| Compound | Space group | System | Theory | Result |
|---|---|---|---|---|
| O₈ScSe₂Tl | P3̄m1 | - | MACE-MPA-0 (machine-learned potential) | average volume per atom 18.8 Å3/atom |
| IrNiPd₄ | Amm2 | biaxially strained by +1.5% in the (001) plane | r2SCAN meta-GGA | N(E) within ~0.2 eV of E_F 1.048 states/eV per atom; electron spin polarization in an energy window around E_F -24.89 %; largest atomic spin magnetic moment 1.191 Bohr magnetons |